First-principles data

crystal  space group  case  functional  remark  result
Rh$_5$Ru$_5$Cr$_2$  P4mm  P4mm order with 62% unlike pairs  DFT-r2SCAN  -  electronic density of states near the Fermi level (within about 0.4 eV) 1.084 states/eV per atom; relative energy E$_{rel}$ (reference: Pmmm ordering) -3.282 meV per atom
Fe2PtMn3Ni2  R3m  -  DFT-r2SCAN  doubtful  volume per atom 13.2 A^3/atom